Computed values

## 2H-MoSe2 (space group P63/mmc) with Sb replacing 2.08% of the Se atoms (6.7×10²⁰ cm⁻³), bulk layered material, ordered neutral dopants, lattice constants fixed at pristine r2SCAN+rVV10 values, SOC neglected
r²SCAN on r²SCAN+rVV10 geometries results
remark: not checked against measurements; the sampled k-points may miss some valleys
Fermi energy measured down from the top of the valence band in the dopant-free host with as many holes and a uniform neutralizing background: 0.285 eV

## GaAlAs2 (space group P-4m2) with 6.25% of the As atoms replaced by C (1.4×10²¹ cm⁻³), ordered alloy, periodic dopants in charge state q = 0, undoped lattice parameters from r2SCAN, w/o SOC
LAK on r²SCAN geometries results
remark: not checked against measurements
rigid-band EV − EF of the undoped host at the same hole density: 0.285 eV
D(EF) for rigid bands of the pure host at matched hole density: 7.7e+21 per eV per cm³

## GaP (F-43m) with Si on 6.25% of the P sites (1.5×10²¹ cm⁻³), periodic array of neutral dopants, at the undoped r2SCAN lattice, no spin-orbit coupling
HSE06 on r²SCAN geometries results
remark: not checked against measurements
distance of EF below the VB edge: 0.288 eV
εc − εF: 2.321 eV

## germanium-doped GaSb (F-43m) with a dopant concentration of 2.7×10²⁰ atoms/cm³ (1.56% of the antimony replaced), non-SOC calculation, ordered array of charge-neutral dopants, undoped r2SCAN+rVV10 cell parameters
TASK on r²SCAN geometries results
remark: not checked against measurements
Fermi energy measured down from the top of the valence band in the dopant-free host with as many holes and a uniform neutralizing background: 0.175 eV

## germanium-doped AlSb (F-43m) with a dopant concentration of 5.4×10²⁰ atoms/cm³ (3.12% of the antimony replaced), non-SOC calculation, ordered array of charge-neutral dopants, undoped r2SCAN+rVV10 cell parameters
HSE06 on r²SCAN geometries results
remark: not checked against measurements
Fermi energy measured down from the top of the valence band in the dopant-free host with as many holes and a uniform neutralizing background: 0.180 eV

## zinc-doped GaSb (F-43m) with a dopant concentration of 2.7×10²⁰ atoms/cm³ (1.56% of the gallium replaced), non-SOC calculation, ordered array of charge-neutral dopants, undoped r2SCAN+rVV10 cell parameters
r2SCAN meta-GGA results
remark: not checked against measurements
rigid-band EV − EF of the undoped host at the same hole density: 0.163 eV
D(EF) for rigid bands of the pure host at matched hole density: 2.6e+21 per eV per cm³

## Mg-substituted AlAs (F-43m, Al-site dopant fraction 6.25%, dopant concentration 1.4×10²¹ cm⁻³), periodic dopants in the neutral charge state, lattice vectors of the r2SCAN-relaxed undoped host, spin-orbit effects omitted
LAK on r²SCAN geometries results
remark: not checked against measurements
distance of EF below the VB edge: 0.190 eV
εc − εF: 2.329 eV

## ZnSe (F-43m) with N on 6.25% of the Se sites (1.4×10²¹ cm⁻³), periodic array of neutral dopants, at the undoped r2SCAN lattice, no spin-orbit coupling
LAK on r²SCAN geometries results
remark: not checked against measurements
rigid-band EV − EF of the undoped host at the same hole density: 0.220 eV
D(EF) for rigid bands of the pure host at matched hole density: 9.7e+21 per eV per cm³

## InAlP2 in space group P-4m2 doped to 6.8×10²⁰ cm⁻³ with C on the P sublattice (3.12% of sites), ordered alloy, periodic dopants in charge state q = 0, undoped lattice parameters from r2SCAN, w/o SOC
r2SCAN meta-GGA results
remark: not checked against measurements
rigid-band EV − EF of the undoped host at the same hole density: 0.213 eV
D(EF) for rigid bands of the pure host at matched hole density: 6.8e+21 per eV per cm³

## zinc-doped SiGe (F-43m) with a dopant concentration of 7.3×10²⁰ atoms/cm³ (3.12% of the silicon replaced), ordered alloy, periodic dopants in charge state q = 0, undoped lattice parameters from r2SCAN, w/o SOC
TASK on r²SCAN geometries results
remark: not checked against measurements
Fermi energy measured down from the top of the valence band in the dopant-free host with as many holes and a uniform neutralizing background: 0.498 eV